{"compound": "CaTi2O5", "space_group": "Pbam", "system": "Ca-site Tb, optimal growth conditions for forming the defect", "method": "r2SCAN with HSE06 band edges", "remark": "further charges may be stable", "E_form (EF at midgap) [eV]": -1.93}
{"compound": "cubic scandium(III) oxide", "space_group": "Ia-3", "system": "O-site P, optimal growth conditions for forming the defect", "method": "r2SCAN with HSE06 band edges", "remark": "further charges may be stable", "E_form (EF at midgap) [eV]": 3.46}